DFT results

At the G0W0 from HSE06 with spin-orbit coupling level, chalcopyrite SnCdAs2 shows an inversion energy by G0W0 (negative if inverted) of 0.22 eV and a margin of the class by G0W0 of 0.22 eV.